Simulation summary

| formula | space group | functional | result |
|---|---|---|---|
| Al3AuY | I4mm, #107 | r²SCAN | unscreened plasma energy ħω_pl 4.3 eV; RMS Fermi speed 0.76 ×10⁶ m/s; density of states at the Fermi level for both spins 0.24 per eV per atom; dimensionless electron–phonon coupling (EPC) strength λ 0.27; electron-phonon coupling parameter for transport 0.28; phonon energy at which the cumulative transport electron-phonon coupling reaches half its total 12 meV |
| Sc4HfN4 | R-3m | r²SCAN | a-axis plasma energy 4.3 eV; plasma energy along the c axis 1.9 eV |
| AlScGe | Cmcm, #63 | r²SCAN | unscreened plasma energy ħω_pl 4.1 eV; RMS Fermi speed 0.59 ×10⁶ m/s; density of states at the Fermi level for both spins 0.32 per eV per atom; dimensionless electron–phonon coupling (EPC) strength λ 0.33; electron-phonon coupling parameter for transport 0.32; phonon energy at which the cumulative transport electron-phonon coupling reaches half its total 24 meV |
| Zr2YN3 | I4/mmm, #139 | r²SCAN | a-axis plasma energy 6.7 eV; plasma energy along the c axis 5.3 eV |
| Ni2HfSi2 | I4/mmm, #139 | PBEsol + spin-orbit coupling | unscreened plasma energy ħω_pl 5.4 eV; RMS Fermi speed 0.55 ×10⁶ m/s; density of states at the Fermi level for both spins 0.49 per eV per atom; dimensionless electron–phonon coupling (EPC) strength λ 0.29; electron-phonon coupling parameter for transport 0.32; phonon energy at which the cumulative transport electron-phonon coupling reaches half its total 16 meV |
| BaPd3Ag2 | P6/mmm | r²SCAN | unscreened plasma energy ħω_pl 3.7 eV; RMS Fermi speed 0.58 ×10⁶ m/s; density of states at the Fermi level for both spins 0.32 per eV per atom; dimensionless electron–phonon coupling (EPC) strength λ 0.21; electron-phonon coupling parameter for transport 0.19; phonon energy at which the cumulative transport electron-phonon coupling reaches half its total 7.8 meV |
| ZnSc3O | Cmcm, #63 | r²SCAN | unscreened plasma energy ħω_pl 2.4 eV; RMS Fermi speed 0.30 ×10⁶ m/s; electron–phonon coupling-weighted log-average phonon energy ħω_log 19 meV; λ-weighted rms phonon frequency √⟨ω²⟩ 24 meV; λ⟨ω²⟩ 120 meV²; median phonon energy weighted by α²F(ω)/ω 19 meV |
| Al5CuPdLa | Imm2, #44 | r²SCAN | a-axis plasma energy 5.0 eV; ħω_p,b 4.0 eV; plasma energy along the c axis 4.3 eV |
| AuY2 | Pnma, #62 | PBEsol + spin-orbit coupling | a-axis plasma energy 2.4 eV; ħω_p,b 2.2 eV; plasma energy along the c axis 2.0 eV |
| filled skutterudite Pt4LaGe12 | - | r²SCAN | unscreened plasma energy ħω_pl 3.6 eV; RMS Fermi speed 0.37 ×10⁶ m/s; electron–phonon coupling-weighted log-average phonon energy ħω_log 12 meV; λ-weighted rms phonon frequency √⟨ω²⟩ 16 meV; λ⟨ω²⟩ 330 meV²; median phonon energy weighted by α²F(ω)/ω 13 meV |
| Al3Cu2PtZr3 | P-62m, #189 | r²SCAN | unscreened plasma energy ħω_pl 2.6 eV; RMS Fermi speed 0.32 ×10⁶ m/s; density of states at the Fermi level for both spins 0.42 per eV per atom; dimensionless electron–phonon coupling (EPC) strength λ 0.26; electron-phonon coupling parameter for transport 0.27; phonon energy at which the cumulative transport electron-phonon coupling reaches half its total 18 meV |
| AlGa2Ni2 | P-3m1, #164 | r²SCAN | a-axis plasma energy 5.8 eV; plasma energy along the c axis 5.1 eV |
| DyPd2Si2 | I4/mmm | r²SCAN | a-axis plasma energy 4.8 eV; plasma energy along the c axis 7.0 eV |
| PdRu2Sc3 | P4/mmm, #123 | r²SCAN | unscreened plasma energy ħω_pl 4.8 eV; RMS Fermi speed 0.63 ×10⁶ m/s; electron–phonon coupling-weighted log-average phonon energy ħω_log 18 meV; λ-weighted rms phonon frequency √⟨ω²⟩ 22 meV; λ⟨ω²⟩ 78 meV²; median phonon energy weighted by α²F(ω)/ω 20 meV |
| W5Nb | Cmmm, #65 | PBEsol + spin-orbit coupling | unscreened plasma energy ħω_pl 6.7 eV; RMS Fermi speed 0.83 ×10⁶ m/s; density of states at the Fermi level for both spins 0.39 per eV per atom; dimensionless electron–phonon coupling (EPC) strength λ 0.21; electron-phonon coupling parameter for transport 0.20; phonon energy at which the cumulative transport electron-phonon coupling reaches half its total 21 meV |
| YPdGa | Pnma | r²SCAN | a-axis plasma energy 4.1 eV; ħω_p,b 4.1 eV; plasma energy along the c axis 3.1 eV |
| InPd2Ca2 | C2/c, #15 | r²SCAN | unscreened plasma energy ħω_pl 2.9 eV; RMS Fermi speed 0.51 ×10⁶ m/s; density of states at the Fermi level for both spins 0.29 per eV per atom; dimensionless electron–phonon coupling (EPC) strength λ 0.17; electron-phonon coupling parameter for transport 0.16; phonon energy at which the cumulative transport electron-phonon coupling reaches half its total 11 meV |
| Pd2Mg | Pnma, #62 | r²SCAN | a-axis plasma energy 5.1 eV; ħω_p,b 3.8 eV; plasma energy along the c axis 5.0 eV |
| Co6Ge2Si | Amm2, #38 | GGA-PBEsol | plasma energy ħω_p per spin 1.6 eV; DOS at EF per spin channel 0.61 per eV per atom; λep in each spin channel 0.57; transport electron-phonon coupling constant for each spin channel 0.57 |
| LuRhAl | Pnma | r²SCAN | unscreened plasma energy ħω_pl 3.9 eV; RMS Fermi speed 0.45 ×10⁶ m/s; density of states at the Fermi level for both spins 0.51 per eV per atom; dimensionless electron–phonon coupling (EPC) strength λ 0.49; electron-phonon coupling parameter for transport 0.50; phonon energy at which the cumulative transport electron-phonon coupling reaches half its total 12 meV |
| Ni2GeSi | P21/m, #11 | r²SCAN | unscreened plasma energy ħω_pl 5.3 eV; RMS Fermi speed 0.71 ×10⁶ m/s; density of states at the Fermi level for both spins 0.27 per eV per atom; dimensionless electron–phonon coupling (EPC) strength λ 0.23; electron-phonon coupling parameter for transport 0.27; phonon energy at which the cumulative transport electron-phonon coupling reaches half its total 19 meV |
| GaTi4C3 MAX phase | - | r²SCAN | unscreened plasma energy ħω_pl 3.1 eV; RMS Fermi speed 0.46 ×10⁶ m/s; density of states at the Fermi level for both spins 0.21 per eV per atom; dimensionless electron–phonon coupling (EPC) strength λ 0.20; electron-phonon coupling parameter for transport 0.22; phonon energy at which the cumulative transport electron-phonon coupling reaches half its total 27 meV |
| MoW3 | Fm-3m, #225 | PBEsol + spin-orbit coupling | unscreened plasma energy ħω_pl 6.8 eV; RMS Fermi speed 0.82 ×10⁶ m/s; electron–phonon coupling-weighted log-average phonon energy ħω_log 20 meV; λ-weighted rms phonon frequency √⟨ω²⟩ 22 meV; λ⟨ω²⟩ 130 meV²; median phonon energy weighted by α²F(ω)/ω 21 meV |
| Ni7Ca2P4 | Pmn21, #31 | GGA-PBEsol | unscreened plasma energy ħω_pl 1.9 eV; RMS Fermi speed 0.18 ×10⁶ m/s; density of states at the Fermi level for both spins 0.57 per eV per atom; dimensionless electron–phonon coupling (EPC) strength λ 0.31; electron-phonon coupling parameter for transport 0.31; phonon energy at which the cumulative transport electron-phonon coupling reaches half its total 21 meV |